| compound | space group | case | functional | lowest optical phonon at the zone centre (negative if imaginary) [cm⁻¹] |
|---|---|---|---|---|
| MgNi2Al | P4/mmm | - | HSE12s | 162.9 |
| Sr2Sc3InO8 | Cm | +2.25% biaxial strain in the (100) plane, other dimensions held | PBEsol | 69.08 |